Relaxed structures from a DFT study of In on Si's site at the Si core of the Lomer edge dislocation in SiC (F-43m)

They can include metastable forms and reference structures, such as a clean host or a free molecule. Learned potentials proposed many of the starting structures, and made any amorphous part.

The defect in the dipole's cell (C280InSi279, charge -1), relaxed in r2SCAN:
560
Lattice="15.3561 -15.482 -1.5404 15.3562 15.482 1.5401 0 0 12.3218" pbc="T T T"
Si 15.311 -13.823 -0.001
C 13.913 -12.654 0
C 16.96 -12.726 0.001
Si 15.746 -9.394 0.001
Si 18.821 -9.435 0.004
Si 12.738 -9.319 0
Si 9.73 -9.207 0
C 20.435 -8.356 0
C 14.274 -8.262 0.001
C 17.308 -8.295 0.005
C 8.189 -8.196 0
C 11.271 -8.208 0
Si 6.648 -5.16 0
Si 9.726 -5.16 -0.001
Si 12.731 -5.066 0
Si 15.728 -4.985 0
Si 18.82 -4.95 0
Si 21.967 -4.882 0
Si 25.123 -4.88 0.001
C 8.189 -4.18 -0.001
C 5.173 -4.066 0
C 11.194 -4.053 -0.001
C 14.162 -3.902 0
C 17.214 -3.859 0
C 20.339 -3.791 0
C 26.748 -3.79 0.001
C 23.544 -3.693 0
Si 7.003 -1.071 0.033
Si 9.317 -1.021 -0.001
Si 4.161 -0.69 0.02
Si 12.19 -0.668 0
Si 1.122 -0.582 -0.001
Si 15.248 -0.58 0
Si 18.355 -0.516 0
Si 28.731 -0.516 0
Si 21.55 -0.366 0
Si 25.537 -0.365 0
C 5.811 0.256 0.151
C 15.063 -14.909 1.541
Si 14.075 -11.565 1.54
Si 17.122 -11.634 1.539
C 18.757 -10.559 1.542
C 15.663 -10.489 1.541
C 12.678 -10.375 1.54
Si 8.189 -7.182 1.54
Si 11.274 -7.187 1.54
Si 14.286 -7.192 1.54
Si 17.322 -7.188 1.542
Si 20.437 -7.208 1.54
Si 23.545 -7.21 1.54
C 6.642 -6.179 1.54
C 9.737 -6.178 1.539
C 12.776 -6.115 1.54
C 15.785 -6.077 1.542
C 18.868 -6.075 1.541
C 21.989 -6.036 1.541
Si 8.193 -3.189 1.548
Si 5.24 -3.031 1.547
Si 11.119 -3.009 1.539
Si 14.036 -2.816 1.54
Si 17.095 -2.757 1.54
Si 20.256 -2.667 1.54
Si 26.832 -2.666 1.541
Si 23.544 -2.538 1.54
C 9.597 -2.043 1.538
C 12.444 -1.754 1.54
C 15.464 -1.669 1.54
C 18.559 -1.611 1.54
C 28.525 -1.613 1.541
C 21.771 -1.48 1.54
C 25.315 -1.481 1.541
Si 10.139 1.445 1.538
Si 3.036 1.589 1.536
Si 13.33 1.6 1.54
Si 16.419 1.662 1.54
Si 19.44 1.757 1.54
Si 27.648 1.757 1.54
Si 22.256 2.084 1.54
Si 24.833 2.085 1.54
C 8.235 2.414 1.534
C 4.759 2.651 1.542
C 11.607 2.659 1.54
C 14.768 2.757 1.54
C 17.818 2.828 1.54
C 20.703 3.047 1.54
C 26.386 3.048 1.54
C 23.544 3.321 1.54
Si 6.628 5.931 1.534
Si 9.772 5.961 1.547
Si 12.912 6.045 1.543
Si 15.988 6.085 1.541
Si 18.996 6.162 1.54
Si 22.004 6.275 1.54
C 8.193 7.111 1.541
C 11.312 7.143 1.546
C 14.424 7.18 1.542
C 17.457 7.216 1.541
C 20.462 7.273 1.54
Si 18.993 10.408 1.54
Si 12.913 10.536 1.541
Si 15.999 10.492 1.541
C 14.515 11.621 1.541
C 17.561 11.57 1.541
C 6.772 -2.094 1.565
C 3.907 -1.785 1.552
Si 6.168 1.384 1.557
Si 15.314 -13.823 3.081
C 13.916 -12.653 3.081
C 16.966 -12.727 3.081
Si 15.748 -9.396 3.081
Si 18.827 -9.444 3.081
Si 12.74 -9.32 3.08
Si 9.731 -9.208 3.08
C 20.434 -8.356 3.081
C 14.276 -8.262 3.08
C 17.312 -8.301 3.081
C 8.19 -8.197 3.08
C 11.273 -8.209 3.08
Si 6.65 -5.166 3.082
Si 9.731 -5.167 3.083
Si 12.733 -5.067 3.08
Si 15.728 -4.984 3.081
Si 18.821 -4.949 3.081
Si 21.966 -4.881 3.081
Si 25.122 -4.88 3.081
C 8.195 -4.191 3.087
C 5.172 -4.075 3.086
C 11.196 -4.055 3.08
C 14.162 -3.902 3.081
C 17.215 -3.859 3.081
C 20.34 -3.79 3.081
C 26.748 -3.79 3.081
C 23.543 -3.692 3.081
Si 7.026 -1.053 3.084
Si 9.329 -1.035 3.079
Si 4.166 -0.693 3.084
Si 12.192 -0.672 3.08
Si 1.123 -0.587 3.08
Si 15.248 -0.581 3.081
Si 18.354 -0.516 3.081
Si 28.732 -0.516 3.08
Si 21.55 -0.365 3.081
Si 25.537 -0.365 3.081
C 5.882 0.362 3.11
C 10.477 0.379 3.08
C 2.791 0.507 3.081
C 13.577 0.516 3.081
C 16.665 0.576 3.081
C 19.762 0.672 3.081
C 27.325 0.672 3.081
C 22.726 1.067 3.081
C 24.363 1.068 3.081
Si 8.198 3.57 3.075
Si 4.903 3.755 3.077
Si 11.472 3.764 3.08
Si 14.61 3.85 3.08
Si 17.659 3.917 3.08
Si 20.611 4.099 3.081
Si 26.48 4.099 3.08
Si 23.545 4.287 3.08
C 6.599 4.776 3.078
C 9.788 4.79 3.082
C 12.977 4.924 3.081
C 16.07 4.992 3.081
C 19.056 5.106 3.08
C 22.015 5.268 3.08
C 25.075 5.269 3.08
Si 11.303 8.285 3.083
Si 14.408 8.291 3.082
Si 17.444 8.284 3.081
Si 20.459 8.295 3.08
C 9.744 9.448 3.082
C 12.868 9.412 3.082
C 15.943 9.397 3.081
C 18.952 9.359 3.08
Si 17.682 12.65 3.086
Si 14.635 12.724 3.081
C 16.26 13.807 3.081
C 15.063 -14.909 4.621
Si 14.075 -11.565 4.621
Si 17.122 -11.634 4.622
C 18.757 -10.559 4.619
C 15.663 -10.488 4.621
C 12.678 -10.375 4.621
Si 8.191 -7.185 4.621
Si 11.277 -7.19 4.621
Si 14.286 -7.193 4.621
Si 17.322 -7.188 4.619
Si 20.437 -7.208 4.622
Si 23.545 -7.21 4.621
C 6.642 -6.184 4.621
C 9.741 -6.185 4.621
C 12.778 -6.116 4.621
C 15.785 -6.077 4.619
C 18.868 -6.075 4.621
C 21.989 -6.036 4.62
Si 8.19 -3.181 4.621
Si 5.245 -3.028 4.621
Si 11.121 -3.012 4.621
Si 14.037 -2.817 4.621
Si 17.095 -2.758 4.621
Si 20.256 -2.667 4.621
Si 26.832 -2.666 4.621
Si 23.544 -2.538 4.621
C 6.769 -2.065 4.621
C 9.6 -2.046 4.621
C 3.92 -1.774 4.621
C 12.443 -1.755 4.621
C 15.464 -1.669 4.621
C 18.559 -1.611 4.621
C 28.526 -1.613 4.621
C 21.771 -1.48 4.621
C 25.315 -1.48 4.621
Si 6.223 1.423 4.621
Si 10.138 1.437 4.621
Si 3.045 1.591 4.621
Si 13.326 1.599 4.621
Si 16.418 1.662 4.621
Si 19.439 1.758 4.621
Si 27.65 1.758 4.621
Si 22.256 2.085 4.621
Si 24.834 2.085 4.621
C 8.198 2.408 4.621
C 4.775 2.654 4.621
C 11.599 2.657 4.621
C 14.765 2.757 4.621
C 17.817 2.829 4.621
C 20.702 3.047 4.621
C 26.387 3.048 4.621
C 23.545 3.321 4.621
Si 6.625 5.936 4.621
Si 9.759 5.947 4.621
Si 12.906 6.041 4.621
Si 15.985 6.084 4.62
Si 18.995 6.162 4.62
Si 22.004 6.274 4.62
C 8.189 7.109 4.621
C 11.304 7.134 4.621
C 14.419 7.177 4.621
C 17.455 7.214 4.62
C 20.462 7.272 4.62
Si 18.991 10.402 4.623
Si 12.913 10.537 4.621
Si 15.996 10.489 4.622
C 14.515 11.621 4.621
C 17.558 11.563 4.624
C 5.882 0.361 6.131
Si 15.311 -13.823 6.163
C 13.913 -12.653 6.161
C 16.96 -12.726 6.161
Si 15.746 -9.395 6.161
Si 18.821 -9.435 6.157
Si 12.739 -9.32 6.162
Si 9.731 -9.207 6.162
C 20.435 -8.356 6.161
C 14.275 -8.262 6.161
C 17.308 -8.295 6.156
C 8.19 -8.196 6.162
C 11.273 -8.209 6.162
Si 6.65 -5.166 6.16
Si 9.731 -5.167 6.159
Si 12.733 -5.068 6.161
Si 15.729 -4.986 6.161
Si 18.821 -4.95 6.161
Si 21.967 -4.882 6.161
Si 25.123 -4.88 6.161
C 8.195 -4.192 6.155
C 5.172 -4.075 6.156
C 11.196 -4.056 6.162
C 14.163 -3.903 6.161
C 17.215 -3.859 6.161
C 20.34 -3.791 6.161
C 26.748 -3.79 6.161
C 23.544 -3.693 6.161
Si 7.026 -1.053 6.158
Si 9.329 -1.035 6.163
Si 4.166 -0.693 6.158
Si 12.192 -0.672 6.162
Si 1.123 -0.587 6.162
Si 15.248 -0.581 6.161
Si 18.354 -0.516 6.161
Si 28.732 -0.516 6.161
Si 21.55 -0.365 6.161
Si 25.537 -0.365 6.161
C 10.477 0.379 6.162
C 2.791 0.507 6.161
C 13.577 0.516 6.161
C 16.665 0.576 6.161
C 19.762 0.672 6.161
C 27.325 0.672 6.161
C 22.726 1.067 6.161
C 24.363 1.068 6.161
Si 8.198 3.57 6.166
Si 4.903 3.755 6.165
Si 11.472 3.764 6.162
Si 14.61 3.85 6.161
Si 17.659 3.917 6.161
Si 20.611 4.099 6.161
Si 26.48 4.1 6.161
Si 23.545 4.287 6.161
C 6.599 4.776 6.164
C 9.788 4.79 6.16
C 12.977 4.924 6.161
C 16.07 4.992 6.161
C 19.056 5.106 6.161
C 22.015 5.269 6.161
C 25.075 5.269 6.161
Si 11.302 8.284 6.159
Si 14.407 8.289 6.16
Si 17.442 8.281 6.161
Si 20.459 8.292 6.161
C 9.744 9.448 6.16
C 12.867 9.411 6.159
C 15.941 9.394 6.161
C 18.95 9.354 6.161
Si 14.635 12.723 6.161
Si 17.684 12.651 6.161
C 16.263 13.807 6.161
C 15.056 -14.91 7.701
Si 14.071 -11.565 7.702
Si 17.116 -11.632 7.703
C 15.658 -10.486 7.7
C 18.744 -10.538 7.686
C 12.676 -10.374 7.702
Si 8.189 -7.182 7.702
Si 11.274 -7.187 7.702
Si 14.285 -7.193 7.702
Si 17.322 -7.19 7.701
Si 20.437 -7.209 7.702
Si 23.547 -7.21 7.701
C 6.642 -6.179 7.702
C 9.737 -6.178 7.703
C 12.776 -6.115 7.702
C 15.785 -6.078 7.701
C 18.867 -6.075 7.701
C 21.99 -6.037 7.701
Si 8.193 -3.189 7.694
Si 5.24 -3.031 7.695
Si 11.119 -3.009 7.703
Si 14.037 -2.817 7.702
Si 17.095 -2.758 7.701
Si 20.256 -2.668 7.701
Si 26.832 -2.667 7.701
Si 23.544 -2.538 7.701
C 6.773 -2.094 7.677
C 9.598 -2.044 7.704
C 3.907 -1.785 7.69
C 12.444 -1.754 7.702
C 15.464 -1.669 7.701
C 18.559 -1.612 7.701
C 28.525 -1.613 7.701
C 21.771 -1.481 7.701
C 25.315 -1.481 7.701
Si 6.168 1.384 7.685
Si 10.139 1.445 7.704
Si 3.036 1.589 7.707
Si 13.33 1.6 7.702
Si 16.419 1.662 7.702
Si 19.44 1.757 7.701
Si 27.648 1.757 7.702
Si 22.256 2.085 7.701
Si 24.833 2.085 7.702
C 8.235 2.414 7.708
C 4.759 2.651 7.7
C 11.607 2.659 7.702
C 14.768 2.757 7.701
C 17.818 2.829 7.701
C 20.703 3.047 7.701
C 26.386 3.048 7.701
C 23.544 3.321 7.701
Si 6.628 5.931 7.708
Si 9.772 5.961 7.695
Si 12.911 6.044 7.699
Si 15.987 6.084 7.701
Si 18.996 6.162 7.702
Si 22.004 6.275 7.702
C 8.193 7.111 7.701
C 11.312 7.142 7.696
C 14.423 7.179 7.7
C 17.456 7.215 7.702
C 20.462 7.272 7.702
Si 18.991 10.402 7.699
Si 12.913 10.536 7.7
Si 15.996 10.488 7.7
C 14.515 11.621 7.701
C 17.558 11.563 7.698
C 5.811 0.256 9.09
Si 15.304 -13.819 9.242
C 13.904 -12.654 9.242
C 16.936 -12.729 9.242
Si 15.745 -9.395 9.242
Si 18.823 -9.442 9.242
Si 12.737 -9.319 9.242
Si 9.73 -9.207 9.242
C 20.435 -8.357 9.242
C 14.274 -8.262 9.242
C 17.309 -8.299 9.242
C 8.189 -8.196 9.242
C 11.271 -8.208 9.242
Si 6.648 -5.16 9.242
Si 9.726 -5.161 9.243
Si 12.731 -5.066 9.242
Si 15.728 -4.985 9.242
Si 18.82 -4.95 9.242
Si 21.967 -4.882 9.241
Si 25.123 -4.88 9.241
C 8.189 -4.18 9.243
C 5.173 -4.066 9.242
C 11.194 -4.053 9.243
C 14.162 -3.902 9.242
C 17.214 -3.859 9.242
C 20.339 -3.791 9.241
C 26.748 -3.791 9.241
C 23.544 -3.693 9.241
Si 7.003 -1.071 9.209
Si 9.318 -1.021 9.243
Si 4.161 -0.69 9.222
Si 12.191 -0.668 9.242
Si 1.122 -0.582 9.243
Si 15.249 -0.58 9.242
Si 18.355 -0.516 9.241
Si 28.731 -0.516 9.242
Si 21.55 -0.366 9.241
Si 25.537 -0.365 9.241
C 10.483 0.386 9.245
C 2.778 0.507 9.243
C 13.581 0.517 9.242
C 16.668 0.575 9.242
C 19.763 0.672 9.242
C 27.321 0.671 9.241
C 22.725 1.067 9.241
C 24.361 1.068 9.241
Si 8.271 3.6 9.238
Si 11.493 3.77 9.24
Si 14.619 3.851 9.242
Si 17.663 3.917 9.242
Si 20.612 4.099 9.242
Si 26.478 4.1 9.242
Si 23.545 4.287 9.242
C 6.611 4.767 9.249
C 9.821 4.822 9.228
C 12.99 4.93 9.24
C 16.075 4.993 9.241
C 19.058 5.107 9.242
C 22.015 5.269 9.242
C 25.074 5.269 9.242
Si 11.304 8.285 9.24
Si 14.41 8.29 9.241
Si 17.444 8.284 9.242
Si 20.46 8.295 9.242
C 9.746 9.448 9.241
C 12.869 9.411 9.241
C 15.944 9.398 9.241
C 18.952 9.359 9.242
Si 17.682 12.649 9.236
Si 14.634 12.723 9.242
C 16.26 13.806 9.242
Si 4.875 3.757 9.254
C 15.056 -14.91 10.782
Si 14.071 -11.565 10.781
Si 17.116 -11.632 10.78
C 15.657 -10.486 10.783
C 18.743 -10.538 10.797
C 12.675 -10.374 10.782
Si 8.188 -7.182 10.782
Si 11.273 -7.186 10.782
Si 14.285 -7.193 10.782
Si 17.322 -7.19 10.783
Si 20.437 -7.209 10.781
Si 23.547 -7.21 10.782
C 6.641 -6.178 10.782
C 9.736 -6.178 10.782
C 12.776 -6.115 10.782
C 15.785 -6.078 10.782
C 18.867 -6.075 10.782
C 21.99 -6.036 10.782
Si 8.181 -3.17 10.782
Si 5.24 -3.017 10.782
Si 11.114 -3.004 10.782
Si 14.035 -2.816 10.782
Si 17.094 -2.757 10.782
Si 20.256 -2.668 10.782
Si 26.832 -2.666 10.782
Si 23.544 -2.538 10.782
C 6.762 -2.055 10.782
C 9.592 -2.037 10.782
C 3.915 -1.766 10.782
C 12.442 -1.753 10.782
C 15.464 -1.669 10.782
C 18.559 -1.612 10.782
C 28.524 -1.613 10.782
C 21.771 -1.481 10.782
C 25.315 -1.481 10.782
In 6.44 1.493 10.782
Si 10.186 1.479 10.782
Si 3.037 1.612 10.782
Si 13.345 1.606 10.782
Si 16.425 1.663 10.782
Si 19.442 1.757 10.782
Si 27.644 1.758 10.782
Si 22.256 2.084 10.782
Si 24.832 2.085 10.782
C 8.483 2.516 10.782
C 4.62 2.738 10.782
C 11.653 2.665 10.782
C 14.783 2.758 10.782
C 17.823 2.829 10.782
C 20.704 3.047 10.782
C 26.383 3.048 10.782
C 23.544 3.321 10.782
Si 6.63 5.932 10.782
Si 9.775 5.961 10.782
Si 12.915 6.045 10.782
Si 15.989 6.085 10.782
Si 18.997 6.163 10.782
Si 22.004 6.275 10.782
C 8.196 7.112 10.782
C 11.315 7.142 10.782
C 14.426 7.181 10.782
C 17.458 7.216 10.782
C 20.463 7.274 10.782
Si 18.993 10.408 10.782
Si 12.914 10.536 10.782
Si 15.999 10.492 10.782
C 14.515 11.621 10.782
C 17.561 11.569 10.782
C 10.483 0.386 12.319
C 2.778 0.507 12.321
C 13.581 0.517 12.322
C 16.668 0.575 12.322
C 19.763 0.672 12.322
C 27.322 0.671 12.322
C 22.725 1.067 12.322
C 24.361 1.068 12.322
Si 8.271 3.6 12.326
Si 4.875 3.757 12.31
Si 11.493 3.771 12.323
Si 14.619 3.851 12.322
Si 17.663 3.917 12.322
Si 20.612 4.099 12.322
Si 26.478 4.1 12.322
Si 23.545 4.287 12.322
C 6.611 4.767 12.314
C 9.821 4.822 12.336
C 12.99 4.93 12.324
C 16.076 4.993 12.323
C 19.058 5.107 12.322
C 22.015 5.269 12.322
C 25.074 5.269 12.322
Si 11.305 8.285 12.324
Si 14.41 8.291 12.323
Si 17.445 8.285 12.322
Si 20.46 8.296 12.322
C 9.746 9.448 12.323
C 12.869 9.411 12.323
C 15.944 9.398 12.322
C 18.952 9.36 12.322
Si 14.635 12.724 12.322
Si 17.688 12.66 12.322
C 16.258 13.808 12.322
